Calculated properties

DFT-r2SCAN predicts that an O atom (neighbours Ga at 1.91 Å (which has 5 O), Zn at 2.12 Å (4 O), In at 2.12 Å (5 O), In at 2.37 Å (6 O); 2.41 Å from the defect) at an O vacancy (charge +2; the missing O was bonded to 2 Ga and 1 Zn; nearest metals Ga at 1.9 Å, Zn at 2.1 Å, Ga at 2.6 Å, Ga at 3.4 Å and Ga at 3.4 Å) in amorphous InGaZnO_x (In/Ga/Zn molar ratio 1/4/1) (remark: such values missed their lab check; a learned potential made the glass; includes a lasting rearrangement of the glass) has a ¹⁷O NMR quadrupolar coupling parameter C_Q of 2.57 MHz and a quadrupolar asymmetry of 0.46. PBEsol ΔSCF on r2SCAN+rVV10 geometries gives a Zr atom (in C6H16N2Zr; bonded to 2 N, and to 2 O of the surface) of the adsorbed product of the step O-H* + O-Zr(NEtMe)3* → (O)2Zr(NEtMe)2* + HNEtMe (earlier: Zr(NEtMe)4 binds at O-H and loses NEtMe as HNEtMe) on amorphous InGaZnO4 with 6.9 OH groups/nm² (coverage 0.86 per nm²) (remark: not checked against measurements; one small patch, and a learned potential made the glass; the surface is metastable, as it has a lower form; the product may have lower forms; less sure for a transition metal in a compound) a core-level Zr 3d5/2 binding-energy shift (relative to Zr bonded to 4 N in gaseous Zr(NEtMe)4) of 0.02 eV. RPBE//rev-vdW-DF2 predicts that the reaction Ir(EtCp)(cod)* → Ir(cod)* + (EtCp)* on Ir(100) (cod: 1,5-cyclooctadiene) (remark: DFT didn't follow the whole path; the reactant is unbound in this method, so this means little) has a reaction barrier measured from the adsorbed reactant of 0.26 eV. r2SCAN+rVV10 gives the reaction Si-O + H2S → Si-SH + H-O of one molecule with one Si-O bond in organosilicate glass (SiCOH) with one methyl group to three Si (modelled as Si30C10O55H30) (at one 1.63 Å bond picked for a low product, with the attacked Si bonded to 3 O and 1 C, and the leaving O to 2 Si at an angle of 151° to the bond) (remark: barely checked against measurements; the glass is a bond-switching model; probably about 0.2 eV too low, to judge by coupled cluster on molecules) a relative TS energy ΔETS (w.r.t. the gas-phase reactant and guest-free glass) of 1.63 eV and an activation energy relative to the molecule's lowest-energy state next to the bond of 1.60 eV. HSE06 on r2SCAN geometries predicts that 4H-SiC:Pb (P63mc, [Pb] = 3.0×10²¹ cm⁻³, 6.25% of C sites) (periodic array of neutral dopants, site beside 4 Si (hexagonal), at the undoped r2SCAN lattice, site symmetry 3m, no spin-orbit coupling) (remark: not checked against measurements; the structure may be peculiar to so small a cell; another form is close in energy, and other methods may prefer it; the doped cell is a semimetal) has a zone-folding-corrected conduction-band group velocity relative to the undoped band's, at the Fermi level that one electron per dopant would give of 0.93, a retained spectral weight (unfolded conduction band, at the level for 1 electron/dopant) of 73 %, a Pb-derived fraction of the conduction band (CB) at the nominal Fermi level for one electron per impurity of 5.4 % and a pre-doping CB weight on the replaced atom at EF for 1 e⁻ per dopant of 1.5 %. DFT-HSE06 predicts that the fluorine–yttrium complex (F_O–Y_Zr) in monoclinic ZrO2 (in its lowest form at each charge) (remark: the supercell may bias an open shell's anisotropy; not checked against measurements) has a sensitivity of the defect formation energy to biaxial tensile strain in the (001) plane, charge state +1, electron chemical potential at the VBM of -93 meV/% and a ∂E_form/∂ε for [100] uniaxial loading with free lateral relaxation, tensile strain positive, charge +1, Fermi energy at the VBM of -24 meV/%. r2SCAN on HSE06 geometries gives an iridium-on-hafnium substitution (Ir_Hf) in monoclinic HfO2 (charge +2, spin 3/2, about C1 symmetry, nucleus: Hf with 7 O at 2.03 to 2.23 Å, 3.21 Å from the atom with the most spin) (remark: the ground state is unsure) a spin-up minus spin-down electron count in the atom's Voronoi cell of 0.001 electrons. DFT-HSE06 gives O-site N near the a-Al2O3/a-InGaZn4O7 interface (0.0 Å into the amorphous Al2O3 from interface 1, at a site bonded to 2 Al + 2 Zn) (remark: one site in one model; includes a wider rearrangement of the stack; not converged with the cell's size; this method missed its lab check) an effective correlation energy U_eff at charge state +1 of 0.22 eV.